Relaxed structures from a DFT study of these cases, among others:
- the reaction Y(CH3)2* + F* + CH4(g) → Y(CH3)3* + HF(g) at the added Y atom (originally bonded to 6 F) on YF3(010) with one added YF3 unit
- the reaction Y(CH3)3* → Y(CH3)3(g) at the added Y atom (originally bonded to 6 F) on YF3(010) with one added YF3 unit
- the reaction Y* + 3 F* → YF3(g) at the added Y atom (originally bonded to 6 F) on YF3(010) with one added YF3 unit
- the reaction Y* + 3 F* + 3 CH4(g) → Y(CH3)3(g) + 3 HF(g) at the added Y atom (originally bonded to 6 F) on YF3(010) with one added YF3 unit
- the etch reaction YF3(s) + 3 CH4(g) → Y(CH3)3(g) + 3 HF(g) of bulk YF3 (Pnma)
- the reaction Y(CH3)2* + F* + Al(CH3)3(g) → Y(CH3)3* + AlF(CH3)2(g) at the added Y atom (originally bonded to 6 F) on YF3(010) with one added YF3 unit
- the reaction Y* + 3 F* + 3 Al(CH3)3(g) → Y(CH3)3(g) + 3 AlF(CH3)2(g) at the added Y atom (originally bonded to 6 F) on YF3(010) with one added YF3 unit
- the added Y atom (originally bonded to 6 F) carrying 2 CH3 (the surface has 2 F fewer) on YF3(010) with one added YF3 unit

They can include metastable forms and reference structures, such as a clean host or a free molecule. Learned potentials proposed many of the starting structures, and made any amorphous part.

A slab (C3F108H9Y37), relaxed in r2SCAN+rVV10 with the first 36 atoms held:
157
Lattice="13.0249 0 0 4.3416 12.7437 0 0 0 32.5" pbc="T T F"
F 1.567 1.014 6
F 5.909 1.014 6
F 10.25 1.014 6
F 4.946 4.2 6
F 9.287 4.2 6
F 13.629 4.2 6
F 5.909 7.386 6
F 10.25 7.386 6
F 14.592 7.386 6
F 4.946 10.572 6
F 9.287 10.572 6
F 13.629 10.572 6
F 3.89 0.137 7.216
F 8.231 0.137 7.216
F 12.573 0.137 7.216
F 2.623 3.323 7.216
F 6.965 3.323 7.216
F 11.306 3.323 7.216
F 3.889 6.509 7.216
F 8.231 6.509 7.216
F 12.573 6.509 7.216
F 6.965 9.695 7.216
F 11.306 9.695 7.216
F 15.648 9.695 7.216
Y 4.694 2.387 7.258
Y 9.035 2.386 7.258
Y 13.377 2.387 7.258
Y 6.161 5.572 7.258
Y 10.502 5.572 7.258
Y 14.844 5.572 7.258
Y 4.694 8.758 7.258
Y 9.035 8.758 7.258
Y 13.377 8.758 7.258
Y 6.161 11.944 7.258
Y 10.502 11.944 7.258
Y 14.844 11.944 7.258
F 1.612 1.054 8.561
F 5.966 1.062 8.577
F 10.3 1.059 8.572
F 9.241 4.238 8.587
F 13.577 4.242 8.572
F 4.898 4.251 8.571
F 5.965 7.422 8.58
F 10.303 7.431 8.571
F 14.638 7.423 8.57
F 4.894 10.615 8.565
F 9.237 10.614 8.571
F 13.573 10.618 8.57
F 8.169 2.147 9.419
F 12.5 2.135 9.39
F 3.807 2.158 9.365
F 2.697 5.325 9.389
F 7.04 5.318 9.419
F 11.38 5.334 9.385
F 3.811 8.504 9.371
F 8.174 8.507 9.403
F 12.504 8.517 9.386
F 7.039 11.696 9.379
F 11.37 11.706 9.406
F 15.72 11.702 9.38
Y 2.443 0.83 10.644
Y 6.816 0.849 10.705
Y 11.129 0.83 10.69
F 6.126 3.045 10.695
F 10.488 3.048 10.711
F 1.79 3.05 10.684
Y 4.077 4.044 10.681
Y 12.723 4.013 10.68
F 4.722 6.231 10.688
F 9.057 6.237 10.72
F 13.401 6.228 10.689
Y 2.454 7.197 10.675
Y 6.813 7.186 10.719
Y 11.146 7.213 10.676
F 6.138 9.405 10.667
F 10.492 9.439 10.69
F 14.82 9.412 10.674
Y 4.055 10.373 10.658
Y 8.401 10.392 10.683
Y 12.736 10.396 10.68
F 4.724 12.593 10.686
F 9.071 12.607 10.69
F 13.4 12.603 10.669
Y 8.397 4.009 10.754
F 3.844 2.12 11.874
F 3.828 8.481 11.946
F 15.72 11.668 11.941
F 8.127 2.144 12.04
F 12.521 2.11 11.97
F 2.706 5.321 11.985
F 7.024 5.306 12.026
F 11.35 5.34 11.958
F 8.156 8.546 11.992
F 12.526 8.516 11.968
F 7.039 11.703 11.963
F 11.409 11.735 12.017
F 10.268 1.015 12.793
F 1.719 1.101 12.794
F 13.534 4.253 12.783
F 5.965 7.408 12.834
F 14.666 7.429 12.795
F 10.325 7.487 12.781
F 4.912 10.57 12.753
F 9.273 10.643 12.805
F 13.573 10.63 12.788
F 5.948 1.047 12.868
F 4.903 4.178 12.892
F 9.214 4.231 12.879
F 12.696 0.067 13.987
Y 4.447 2.273 13.979
Y 13.341 2.366 14.094
F 2.524 3.334 14.067
F 11.324 3.331 14.114
Y 10.515 5.615 14.083
Y 14.808 5.577 14.104
F 12.593 6.527 14.13
F 8.248 6.583 14.118
Y 4.666 8.74 14.077
Y 9.045 8.789 14.111
Y 13.39 8.768 14.102
F 11.344 9.745 14.143
F 15.636 9.662 14.085
Y 6.147 11.917 14.078
Y 10.56 11.94 14.133
Y 14.924 11.905 14.067
F 3.918 0.058 14.173
F 3.902 6.392 14.242
F 6.993 9.744 14.17
F 8.264 0.15 14.316
Y 9.129 2.381 14.334
F 7.011 3.336 14.339
Y 6.209 5.572 14.281
F 1.604 1.021 15.329
F 10.673 0.969 15.257
F 10.284 7.44 15.349
F 4.886 10.573 15.316
F 13.609 4.189 15.358
F 9.473 4.308 15.439
F 14.6 7.399 15.361
F 5.847 7.514 15.379
F 9.356 10.597 15.393
F 13.691 10.568 15.359
F 5.771 1.209 15.492
F 4.783 3.844 15.487
H 7.416 6.392 16.578
Y 6.484 3.051 16.755
C 7.04 5.385 16.753
H 9.536 1.459 16.874
C 8.551 1.917 16.904
H 7.914 4.903 17.23
H 7.913 1.128 17.349
H 6.278 5.515 17.544
H 8.669 2.683 17.699
C 5.398 2.649 18.806
H 4.448 3.194 18.893
H 5.161 1.594 18.996
H 6.007 2.975 19.661

A slab (C3F108H9Y37), relaxed in r2SCAN+rVV10 with the first 36 atoms held:
157
Lattice="13.0249 0 0 4.3416 12.7437 0 0 0 32.5" pbc="T T F"
F 1.567 1.014 6
F 5.909 1.014 6
F 10.25 1.014 6
F 4.946 4.2 6
F 9.287 4.2 6
F 13.629 4.2 6
F 5.909 7.386 6
F 10.25 7.386 6
F 14.592 7.386 6
F 4.946 10.572 6
F 9.287 10.572 6
F 13.629 10.572 6
F 3.89 0.137 7.216
F 8.231 0.137 7.216
F 12.573 0.137 7.216
F 2.623 3.323 7.216
F 6.965 3.323 7.216
F 11.306 3.323 7.216
F 3.889 6.509 7.216
F 8.231 6.509 7.216
F 12.573 6.509 7.216
F 6.965 9.695 7.216
F 11.306 9.695 7.216
F 15.648 9.695 7.216
Y 4.694 2.387 7.258
Y 9.035 2.386 7.258
Y 13.377 2.387 7.258
Y 6.161 5.572 7.258
Y 10.502 5.572 7.258
Y 14.844 5.572 7.258
Y 4.694 8.758 7.258
Y 9.035 8.758 7.258
Y 13.377 8.758 7.258
Y 6.161 11.944 7.258
Y 10.502 11.944 7.258
Y 14.844 11.944 7.258
F 1.613 1.053 8.56
F 5.966 1.062 8.576
F 10.3 1.059 8.572
F 9.24 4.238 8.586
F 13.577 4.242 8.571
F 4.898 4.251 8.571
F 5.964 7.422 8.581
F 10.303 7.432 8.57
F 14.638 7.423 8.57
F 4.893 10.616 8.566
F 9.237 10.614 8.571
F 13.573 10.618 8.57
F 8.17 2.146 9.418
F 12.502 2.135 9.39
F 3.807 2.158 9.365
F 2.698 5.325 9.39
F 7.039 5.318 9.42
F 11.38 5.335 9.385
F 3.812 8.504 9.373
F 8.173 8.507 9.404
F 12.505 8.517 9.385
F 7.037 11.695 9.379
F 11.371 11.706 9.404
F 15.719 11.702 9.381
Y 2.442 0.829 10.643
Y 6.817 0.848 10.704
Y 11.13 0.832 10.692
F 6.127 3.044 10.694
F 10.489 3.049 10.709
F 1.789 3.05 10.685
Y 4.078 4.043 10.681
Y 12.724 4.015 10.679
F 4.722 6.231 10.69
F 9.058 6.237 10.72
F 13.403 6.228 10.688
Y 2.456 7.197 10.676
Y 6.812 7.185 10.722
Y 11.146 7.214 10.674
F 6.136 9.405 10.671
F 10.491 9.438 10.689
F 14.821 9.413 10.675
Y 4.053 10.374 10.66
Y 8.399 10.392 10.683
Y 12.735 10.396 10.68
F 4.722 12.596 10.687
F 9.068 12.607 10.688
F 13.4 12.604 10.674
Y 8.397 4.008 10.752
F 3.84 2.12 11.874
F 3.828 8.483 11.949
F 15.721 11.673 11.945
F 8.128 2.145 12.041
F 12.521 2.115 11.972
F 2.708 5.321 11.986
F 7.028 5.305 12.03
F 11.352 5.342 11.957
F 8.154 8.546 11.993
F 12.525 8.515 11.967
F 7.036 11.702 11.964
F 11.405 11.731 12.012
F 10.277 1.024 12.798
F 1.714 1.096 12.793
F 13.532 4.258 12.785
F 5.963 7.405 12.837
F 14.667 7.43 12.795
F 10.322 7.489 12.779
F 4.906 10.575 12.758
F 9.268 10.643 12.804
F 13.573 10.628 12.786
F 5.943 1.045 12.859
F 4.909 4.173 12.889
F 9.224 4.226 12.872
F 12.686 0.081 14.012
Y 4.447 2.27 13.978
Y 13.351 2.372 14.093
F 2.527 3.336 14.062
F 11.324 3.318 14.138
Y 10.514 5.622 14.079
Y 14.811 5.58 14.105
F 12.593 6.529 14.131
F 8.246 6.586 14.121
Y 4.668 8.74 14.081
Y 9.042 8.791 14.112
Y 13.387 8.767 14.102
F 11.339 9.742 14.139
F 15.635 9.662 14.094
Y 6.144 11.919 14.081
Y 10.559 11.939 14.13
Y 14.916 11.905 14.07
F 3.915 0.058 14.174
F 3.904 6.392 14.244
F 6.988 9.743 14.171
F 8.253 0.151 14.29
Y 9.136 2.384 14.331
F 7.02 3.324 14.348
Y 6.208 5.568 14.29
F 10.609 0.942 15.281
F 1.616 1.028 15.328
F 10.284 7.443 15.348
F 4.888 10.573 15.321
F 13.617 4.191 15.36
F 9.456 4.329 15.422
F 14.6 7.4 15.362
F 5.848 7.508 15.384
F 9.353 10.599 15.394
F 13.677 10.568 15.358
F 5.788 1.198 15.479
F 4.792 3.847 15.472
H 7.415 6.375 16.603
Y 6.496 3.027 16.746
C 7.042 5.363 16.766
C 8.644 1.934 16.933
H 9.719 2.131 16.926
H 8.542 0.845 17.03
H 7.923 4.872 17.224
H 6.288 5.48 17.566
H 8.376 2.316 17.944
H 4.243 2.313 18.467
C 5.303 2.492 18.708
H 5.655 1.573 19.196
H 5.298 3.266 19.486

A slab (C3F108H9Y37), relaxed in r2SCAN+rVV10 with the first 36 atoms held:
157
Lattice="13.0249 0 0 4.3416 12.7437 0 0 0 32.5" pbc="T T F"
F 1.567 1.014 6
F 5.909 1.014 6
F 10.25 1.014 6
F 4.946 4.2 6
F 9.287 4.2 6
F 13.629 4.2 6
F 5.909 7.386 6
F 10.25 7.386 6
F 14.592 7.386 6
F 4.946 10.572 6
F 9.287 10.572 6
F 13.629 10.572 6
F 3.89 0.137 7.216
F 8.231 0.137 7.216
F 12.573 0.137 7.216
F 2.623 3.323 7.216
F 6.965 3.323 7.216
F 11.306 3.323 7.216
F 3.889 6.509 7.216
F 8.231 6.509 7.216
F 12.573 6.509 7.216
F 6.965 9.695 7.216
F 11.306 9.695 7.216
F 15.648 9.695 7.216
Y 4.694 2.387 7.258
Y 9.035 2.386 7.258
Y 13.377 2.387 7.258
Y 6.161 5.572 7.258
Y 10.502 5.572 7.258
Y 14.844 5.572 7.258
Y 4.694 8.758 7.258
Y 9.035 8.758 7.258
Y 13.377 8.758 7.258
Y 6.161 11.944 7.258
Y 10.502 11.944 7.258
Y 14.844 11.944 7.258
F 1.615 1.056 8.563
F 5.962 1.062 8.58
F 10.297 1.06 8.572
F 4.899 4.246 8.58
F 9.239 4.235 8.584
F 13.578 4.242 8.571
F 5.967 7.424 8.575
F 10.301 7.431 8.57
F 14.641 7.423 8.569
F 4.894 10.614 8.565
F 9.238 10.614 8.57
F 13.573 10.618 8.568
F 8.157 2.145 9.422
F 12.5 2.138 9.39
F 3.807 2.162 9.374
F 2.7 5.321 9.393
F 7.042 5.318 9.408
F 11.376 5.334 9.38
F 3.819 8.501 9.375
F 8.176 8.511 9.396
F 12.505 8.514 9.381
F 7.04 11.697 9.381
F 11.371 11.707 9.405
F 15.719 11.7 9.378
Y 2.453 0.832 10.655
Y 6.808 0.842 10.716
Y 11.129 0.829 10.689
F 10.478 3.045 10.7
F 1.789 3.052 10.697
F 6.12 3.053 10.722
Y 4.068 4.032 10.702
Y 8.395 4.002 10.738
Y 12.72 4.019 10.674
F 4.728 6.222 10.693
F 9.046 6.237 10.717
F 13.398 6.229 10.684
Y 2.457 7.199 10.674
Y 6.817 7.195 10.694
Y 11.144 7.215 10.674
F 6.141 9.409 10.661
F 10.494 9.436 10.686
F 14.824 9.411 10.667
Y 4.056 10.376 10.662
Y 8.404 10.395 10.685
Y 12.739 10.392 10.678
F 4.722 12.595 10.681
F 9.073 12.605 10.687
F 13.4 12.604 10.672
F 3.86 2.118 11.899
F 11.327 5.335 11.945
F 15.718 11.67 11.941
F 8.112 2.143 12.05
F 12.504 2.129 11.971
F 2.706 5.328 11.981
F 7.001 5.301 12.008
F 3.824 8.488 11.955
F 8.163 8.543 11.982
F 12.531 8.507 11.963
F 7.047 11.697 11.965
F 11.417 11.716 12.01
F 10.272 1.03 12.786
F 1.681 1.068 12.773
F 13.491 4.285 12.783
F 5.967 7.434 12.797
F 14.67 7.42 12.794
F 10.33 7.486 12.778
F 4.91 10.573 12.76
F 9.279 10.638 12.808
F 13.579 10.612 12.785
F 5.952 1.004 12.883
F 9.188 4.227 12.859
F 4.86 4.214 13.007
F 2.507 3.306 13.906
F 12.68 0.065 14.005
Y 4.496 2.25 14.057
Y 13.344 2.371 14.074
Y 10.509 5.614 14.074
Y 14.828 5.557 14.095
F 12.595 6.515 14.14
F 8.257 6.595 14.078
Y 4.686 8.749 14.092
Y 9.046 8.79 14.113
Y 13.401 8.75 14.104
F 11.348 9.714 14.143
F 15.649 9.66 14.104
Y 6.146 11.925 14.081
Y 10.586 11.909 14.144
Y 14.912 11.906 14.063
F 3.906 0.062 14.199
F 11.297 3.355 14.18
Y 6.25 5.625 14.193
F 6.995 9.754 14.152
F 8.285 0.136 14.294
Y 9.093 2.382 14.323
F 6.815 3.236 14.347
F 3.937 6.42 14.255
F 10.63 0.958 15.249
F 1.587 1.036 15.324
F 10.278 7.427 15.344
F 5.952 7.514 15.342
F 4.905 10.571 15.331
F 13.662 4.161 15.356
F 9.302 4.377 15.361
F 14.616 7.377 15.356
F 9.362 10.579 15.402
F 13.677 10.558 15.354
F 5.876 1.028 15.534
H 3.777 4.46 15.925
H 3.087 2.868 16.191
C 4.03 3.431 16.22
F 6.528 4.98 16.254
Y 6.437 2.886 16.824
H 9.749 1.884 16.853
C 8.69 2.128 16.889
H 4.202 3.527 17.305
H 8.258 1.283 17.459
H 8.678 2.994 17.581
C 5.918 2.587 19.106
H 5.439 1.609 19.263
H 5.232 3.322 19.544
H 6.808 2.585 19.747

A slab (C3F108H9Y37), relaxed in r2SCAN+rVV10 with the first 36 atoms held:
157
Lattice="13.0249 0 0 4.3416 12.7437 0 0 0 32.5" pbc="T T F"
F 1.567 1.014 6
F 5.909 1.014 6
F 10.25 1.014 6
F 4.946 4.2 6
F 9.287 4.2 6
F 13.629 4.2 6
F 5.909 7.386 6
F 10.25 7.386 6
F 14.592 7.386 6
F 4.946 10.572 6
F 9.287 10.572 6
F 13.629 10.572 6
F 3.89 0.137 7.216
F 8.231 0.137 7.216
F 12.573 0.137 7.216
F 2.623 3.323 7.216
F 6.965 3.323 7.216
F 11.306 3.323 7.216
F 3.889 6.509 7.216
F 8.231 6.509 7.216
F 12.573 6.509 7.216
F 6.965 9.695 7.216
F 11.306 9.695 7.216
F 15.648 9.695 7.216
Y 4.694 2.387 7.258
Y 9.035 2.386 7.258
Y 13.377 2.387 7.258
Y 6.161 5.572 7.258
Y 10.502 5.572 7.258
Y 14.844 5.572 7.258
Y 4.694 8.758 7.258
Y 9.035 8.758 7.258
Y 13.377 8.758 7.258
Y 6.161 11.944 7.258
Y 10.502 11.944 7.258
Y 14.844 11.944 7.258
F 1.619 1.06 8.565
F 5.961 1.061 8.581
F 10.297 1.06 8.574
F 4.899 4.245 8.579
F 9.239 4.237 8.584
F 13.58 4.24 8.573
F 5.959 7.42 8.578
F 10.304 7.43 8.569
F 14.641 7.423 8.569
F 4.892 10.619 8.565
F 9.237 10.614 8.569
F 13.571 10.619 8.568
F 8.159 2.146 9.419
F 12.5 2.138 9.392
F 3.817 2.154 9.385
F 2.698 5.321 9.395
F 7.037 5.317 9.41
F 11.383 5.329 9.383
F 3.812 8.509 9.373
F 8.164 8.503 9.389
F 12.508 8.514 9.381
F 7.045 11.703 9.374
F 11.371 11.712 9.401
F 15.711 11.704 9.384
Y 2.457 0.834 10.66
Y 11.129 0.834 10.695
Y 6.807 0.851 10.711
F 6.126 3.043 10.715
F 10.48 3.047 10.704
F 1.801 3.051 10.697
Y 4.072 4.032 10.705
Y 8.394 4.014 10.738
Y 12.732 4.012 10.68
F 4.715 6.23 10.691
F 9.061 6.23 10.708
F 13.404 6.228 10.688
Y 2.457 7.197 10.673
Y 6.8 7.183 10.708
Y 11.147 7.209 10.671
F 6.131 9.407 10.667
F 10.488 9.429 10.674
F 14.817 9.417 10.673
Y 4.045 10.386 10.659
Y 8.388 10.383 10.667
Y 12.735 10.394 10.673
F 4.719 12.601 10.677
F 9.074 12.607 10.712
F 13.392 12.609 10.684
F 3.855 2.117 11.934
F 3.82 8.499 11.947
F 7.019 11.687 11.942
F 8.132 2.146 12.038
F 12.507 2.127 11.976
F 2.702 5.326 11.989
F 7.015 5.309 12.013
F 11.362 5.33 11.956
F 8.153 8.522 11.964
F 12.524 8.514 11.961
F 11.381 11.715 11.989
F 15.712 11.686 11.958
F 10.274 1.027 12.807
F 1.665 1.086 12.776
F 13.553 4.25 12.791
F 5.954 7.424 12.821
F 14.667 7.432 12.795
F 10.328 7.472 12.772
F 4.881 10.606 12.754
F 9.258 10.599 12.775
F 13.56 10.629 12.789
F 4.887 4.217 12.91
F 9.219 4.23 12.854
F 5.999 1.056 12.95
F 3.912 0.068 14.043
F 12.646 0.116 14.071
Y 4.54 2.319 14.074
Y 13.365 2.377 14.1
F 2.569 3.335 14.11
F 11.327 3.31 14.135
Y 10.524 5.6 14.074
Y 14.824 5.58 14.108
F 12.593 6.522 14.13
F 8.24 6.577 14.062
Y 9.009 8.75 14.086
Y 4.656 8.768 14.069
Y 13.387 8.761 14.097
F 6.967 9.743 14.122
F 11.321 9.709 14.132
F 15.622 9.679 14.105
Y 6.143 11.932 14.06
Y 10.541 11.868 14.086
Y 14.88 11.921 14.097
F 3.898 6.44 14.23
F 8.222 0.107 14.256
Y 9.102 2.373 14.273
F 6.921 3.324 14.316
Y 6.194 5.612 14.262
F 10.478 0.95 15.334
F 1.644 1.022 15.324
F 10.25 7.412 15.342
F 4.899 10.59 15.318
F 13.622 4.198 15.364
F 9.429 4.306 15.393
F 14.595 7.397 15.364
F 5.848 7.548 15.367
F 9.298 10.554 15.356
F 13.647 10.554 15.362
F 4.827 4.01 15.545
H 4.795 0.157 16.064
C 5.525 0.971 16.136
H 6.529 0.511 16.207
F 8.272 2.131 16.305
H 7.577 6.516 16.443
C 7.159 5.55 16.718
Y 6.544 3.254 16.828
H 5.344 1.23 17.198
H 8.019 5.07 17.225
H 6.421 5.782 17.507
C 5.848 2.976 19.065
H 4.758 2.87 19.166
H 6.28 2.098 19.562
H 6.12 3.841 19.684
